When an SnS-type monolayer of SnSiS2 (Si and S above, Sn and S below) (uniform polarization reversal at fixed lattice, at the transition state) is calculated with r2SCAN+rVV10 (remark: not checked against measurements), the distance from 5-fold coordinated tin to the nearest sulfur atom is 2.50 Å, the max. Sn-S distance (Sn CN = 5) is 3.30 Å, the distance from 4-fold coordinated silicon to the nearest sulfur atom is 2.22 Å and the max. Si-S distance (Si CN = 4) is 3.43 Å.